DFT results

Task: estimate the ωB97M-V//ωB97X-D3(BJ) result for the reaction SiHBr3(g) + e⁻ → SiBr3⁺(g) + H(g) + 2e⁻ (remark: not checked against measurements).
Answer: thermodynamic threshold (T = 0 K) 11.29 eV

Q: What does DFT-r2SCAN give for Al_Zn with added H near the a-HfO2/a-InGaZn4O7 interface (0.1 Å into the amorphous InGaZn4O7 from interface 1) (remark: one site in one model; not checked against measurements)?
A: The EB, positive when bound, relative to interstitial H 5.8 Å deep in amorphous InGaZn4O7, EF = E_VBM of amorphous InGaZn4O7 is 0.48 eV and the E_bind (> 0 if bound) relative to interstitial H 5.8 Å into amorphous InGaZn4O7, EF at CBM (a-InGaZn4O7) is 0.48 eV.

Task: estimate the DFT-r2SCAN result for an O atom (neighbours Zn at 1.89 Å (which has 3 O), In at 2.09 Å (4 O), In at 2.13 Å (6 O); 3.0 Å from the defect) at an O vacancy holding one H (charge -1; as H on metal; the missing O was bonded to 1 In and 3 Zn; nearest metals Zn at 2.0 Å, Zn at 2.1 Å, Zn at 2.4 Å, In at 2.5 Å and Zn at 3.1 Å) in amorphous indium-zinc oxide (1:3 In:Zn) (remark: not checked against measurements; a learned potential made the glass; it may ionize in a larger cell; metals trap two of the electrons, and in HSE06 such forms are almost never as stable as charge +1; includes a lasting rearrangement of the glass; without the cell's charged background, about 0.2 eV higher per unit of positive charge; with the core hole its sign may differ).
Answer: initial-state chemical shift of the O 1s binding energy from its mean in the defect-free film -0.55 eV and initial-state chemical shift of the O 1s XPS binding energy from the same atom's defect-free value -0.53 eV

Task: estimate the transition-state theory on rev-vdW-DF2 with r2SCAN+rVV10's prefactor result for a single Ir adatom on bare TaC(100) (remark: the same calculation in r2SCAN+rVV10 missed its lab check on barriers).
Answer: adatom hop rate per path along the easy diffusion direction at 25 °C 90 s⁻¹, adatom hop rate per path along the easy diffusion direction at 100 °C 7700 s⁻¹, adatom hop rate per path along the easy diffusion direction at 250 °C 1.2e+06 s⁻¹ and adatom hop rate per path along the easy diffusion direction at 400 °C 2e+07 s⁻¹

Q: What does DFT-r2SCAN give for germanium on the silicon sublattice at the (0001) stacking fault in TaSi2 (tantalum disilicide) (P6_222) (with a shift of 1/6[2-1-10])?
A: The Q_Bader(Ge), site nearest the fault plane is -0.51 e, the shortest interatomic distance from Ge at the site adjacent to the fault plane (closest site) is 2.593 Å, the germanium Bader net charge away from the fault (bulk-like site) is -0.53 e, the nearest-neighbor distance of Ge far from the fault is 2.593 Å and the relaxation volume Ω_rel in the bulk-like region distant from the fault is 2.3 Å3.

Q: What does PBE0-D3(BJ)//ωB97X-D3(BJ) give for the gas-phase dissociative ionization e⁻ + TeCl(NHMe) → TeCl⁺ + NHMe + 2 e⁻ (remark: not checked against measurements)?
A: The thermodynamic threshold (T = 0 K) is 10.96 eV.

Task: estimate the DFT-PBEsol result for wurtzite-type ZnO containing La at 12.5% of cation sites and charge-balancing cation vacancies at 6.25% of cation sites (stress-free, one quasi-random Zn39La6O48 cell, single domain) (remark: not checked against measurements).
Answer: piezoelectric tensor element e33 1.30 C/m2, piezoelectric tensor element e31 -0.47 C/m2, piezoelectric tensor element e15 -0.53 C/m2 and substrate-clamped piezoelectric coefficient (e31,f) -1.17 C/m2

Q: What does DFT-PBEsol give for Ga-doped polar orthorhombic Hf0.5Zr0.5O2 (Pca2₁) with Ga on 6.25% of cation sites and charge-compensating vacancies on 1.56% of O sites ((111) film at +1% biaxial strain, one quasi-random Hf15Zr15Ga2O63 cell, uniform polarization reversal through the tetragonal structure) (remark: the same calculation in r2SCAN+rVV10 missed its lab check; the tetragonal structure is distorted; real films switch at far lower fields)?
A: The intrinsic coercive field from max. dE/dP along the path, forward switching is 7.2 MV/cm and the theoretical intrinsic coercivity from the steepest slope of the polarization-reversal path, backward is 4.5 MV/cm.

Q: What does rev-vdW-DF2 give for the Ta(HCl)(NH)Cl4 adsorbate on an ε-TaN(10-11) slab with N termination (remark: this method missed its lab check)?
A: The E_form using solid Ta and HCl, NH3 and H2 gases as references is -7.06 eV.

Task: estimate the r2SCAN+rVV10 result for a freestanding rutile-type SnO2 (P42/mnm) nanosheet with (101) faces and a thickness of 6 cation layers (at -2% biaxial strain, bare) (remark: not checked against measurements).
Answer: mean cation Bader charge QB in cation layer 1 from the surface, averaged over the upper and lower faces 2.48 e, mean cation Bader charge QB in cation layer 2 from the surface, averaged over the upper and lower faces 2.61 e and mean cation Bader charge QB in cation layer 3 from the surface, averaged over the upper and lower faces 2.61 e

Task: estimate the r2SCAN ΔSCF on r2SCAN+rVV10 geometries result for a surface Ni atom (bonded to 4 Si, and to 2 C of the adsorbate; 0.2 Å above the adsorbate-free surface's top heavy atom) beside intact adsorbed hexafluoroacetylacetone (enol) on bare (010) surface of NiSi (space group Pnma, b < a and b < c) (coverage 0.89 per nm²) (remark: its lab check passed, but had no case like this; the thin slab distorts; the surface is metastable, as it has a lower form).
Answer: Ni 2p3/2 binding energy shift relative to the substrate peak -0.22 eV, initial-state contribution to the Ni 2p3/2 core-level shift relative to the substrate peak -0.30 eV and Ni 2p3/2 XPS shift due to final-state effects, measured from the substrate's own peak 0.08 eV

Q: What does HSE06 + Boltzmann transport with a constant mean free path give for Bi5Cu4S10 (C2/m) (r2SCAN structure, axes b < c < a) (remark: the same calculation in r2SCAN missed its lab check; so anisotropic that a polycrystal's value can lie far from the mean)?
A: The apparent Hall density at T = 295 K based on the magnitude of the average RH is 0.252 ×10²² cm⁻³ and the Hall mobility at 295 K normalized to a 1 nm mean free path is 3.54 cm² V⁻¹ s⁻¹.

Task: estimate the scalar-relativistic Hartree-Fock result for an isolated pair of neutral Pt and Au atoms (lowest electronic state found, relative to the separate atoms) (remark: not checked against measurements).
Answer: potential energy of interaction with the atoms 1 Å apart 346.9 eV and potential energy of interaction with the atoms 1.1 Å apart 219.9 eV

Task: estimate the PBEsol ΔSCF on HSE06+D3(BJ) geometries result for a Si atom (bonded to 4 O at 1.60 to 1.64 Å; 7.6 Å into the amorphous SiO2 from the interface) in a stack of non-crystalline SiO2 on top of a single MoS2 monolayer (remark: atoms' shifts narrowly missed their lab check; one small model of the interface; the frozen core made Si's shifts 12% too large in test molecules).
Answer: Si 2p core-electron binding energy shift (ΔCEBE), with the a-SiO2 interior average set to zero 0.03 eV, initial-state contribution to the Si 2p core-level shift relative to the mean line inside the amorphous SiO2 0.03 eV and final-state contribution to the Si 2p core-level shift relative to the mean line inside the amorphous SiO2 0.00 eV

Q: What does transition-state theory on rev-vdW-DF2//r2SCAN+rVV10 give for tetrakis(dimethylamido)hafnium adsorbed on a full inhibitor layer of butylphosphonic acid (bound by BuPO3H2 + OH* → PC4H10O3* + H2O; 3.4 per nm²), less one molecule per cell, on amorphous TiO2 surface bearing 4.1 OH groups per nm² (1.46 nm² cell, gas at 10 Pa) (remark: not checked against measurements; a better pose may have been missed; one patch of a glass that a learned potential made; the adsorbed precursor has a lower state, perhaps behind a barrier; the reference layer relaxed to a lower form; with estimated vibrations)?
A: The log10 of the equilibrium fractional coverage by the intact molecule at 250 °C, ignoring reactions is -13.8.

Q: What does PBEsol ΔSCF on r2SCAN+rVV10 geometries give for a Cl atom (bonded to Hf, and to Mo of the surface; one of 3 alike) of intact adsorbed HfCl4 on uncovered (110) face of molybdenum (coverage 0.89 per nm²) (remark: its lab check passed, but had no case like this)?
A: The binding energy Eb of the chlorine 2p3/2 level with respect to the Fermi energy after calibration to one experimental line is 199.09 eV.

Task: estimate the LAK on r2SCAN geometries result for an H atom (neighbours Zn at 1.63 Å (which has 3 O), In at 1.83 Å (4 O); nearest O at 2.63 and 2.63 Å) at interstitial H (charge -1; as H on metal; nearest metals Zn at 1.6 Å, In at 1.8 Å, In at 3.4 Å, In at 3.4 Å and Zn at 3.4 Å) in amorphous InGaZnO4 (cooled at 3 K/ps) (remark: such values missed their lab check, which had only other elements; a learned potential made the glass; usually not the lowest form at this charge; includes a lasting rearrangement of the glass).
Answer: electric quadrupole coupling constant C_Q of the ²H nucleus 0.081 MHz and quadrupolar asymmetry 0.30

Task: estimate the scalar-relativistic CCSD(T) result for a neutral Sc atom interacting with a neutral Te atom in vacuum (lowest electronic state found, head-on collision, by centre-of-mass energy) (remark: not checked against measurements).
Answer: distance of closest approach r0 at E = 1000 eV 0.609 Å and distance of closest approach r0 at E = 3000 eV 0.4203 Å

Q: What does scalar-relativistic Hartree-Fock give for a neutral Be atom interacting with a neutral Se atom in vacuum (lowest electronic state found, classical scattering by the repulsive part of the potential, by centre-of-mass energy) (remark: not checked against measurements)?
A: The MTCS at 100 eV is 2.08 Å², the MTCS at 300 eV is 1.06 Å², the MTCS at 1000 eV is 0.459 Å² and the MTCS at 3000 eV is 0.175 Å².

Task: estimate the ωB97M-V//r2SCAN+rVV10 with a CCSD(T) cluster correction result for the reaction Al(CH3)3(g) + H* → Al(CH3)2* + CH4(g) (exchange with a surface group; the two bonds swap partners) at a surface Si atom on H-covered 4H-SiC(0001) (0.98 nm² cell) (remark: not checked against measurements).
Answer: adsorption energy before reaction (negative if bound) -0.44 eV, reaction energy from separated reactants to separated products -0.39 eV, reaction energy from separated reactants to adsorbed products, before desorption -0.56 eV and desorption energy of the gaseous product 0.17 eV

Q: What does DFT-HSE06 give for C on Nb's site in ferroelectric LiNbO3 (R3c)?
A: The shortest C–O bond length, q = +3 is 1.25 Å, the off-centre displacement of the C atom at charge +3 is 1.22 Å, the shortest C–O bond length, q = -1 is 1.29 Å and the off-centre displacement of the C atom at charge -1 is 1.03 Å.

Task: estimate the LAK on r2SCAN geometries result for an O atom (bonded to 3 Ga at 1.85 to 1.96 Å) in amorphous In-Ga-Zn-O (In:Ga:Zn = 1:3:2) (defect-free, quenched sample 4) (remark: such values missed their lab check; a learned potential made the glass).
Answer: C_Q (e²qQ/h) of ¹⁷O 5.26 MHz

Q: What does CCSD(T)//PBE0-D3(BJ) give for the gas-phase reaction ZnEt2(AsH3) → ZnEt2 + AsH3 (remark: not checked against measurements; a ligand is only loosely held)?
A: The bond dissociation enthalpy at 298 K is 10.8 kJ mol⁻¹.

Q: What does transition-state theory on optB88-vdW//r2SCAN+rVV10 (no better than guessing on published processes) give for the initial uptake of Hf(NO3)4 with no inhibitor on a-WO3 (4.1 OH/nm², model of W native oxide) vs. a-SiO2 (4.1 OH/nm²) (precursor at 10 Pa) (remark: r2SCAN+rVV10 missed its lab check on sticking probabilities; first steps on ideal surfaces, not a film's selectivity; one patch of a glass that a learned potential made; the limits are for a further step that takes 1 s or no time; the slab has a lower form; this approach missed its lab check on selectivity; uptake on oxidised W may be too high)?
A: The lower bound on log₁₀(r_W,ox/r_SiO2) for oxidized W at 150 °C is 0.0 and the upper limit of lg(R_W,ox/R_SiO2) at T = 150 °C is 1.5.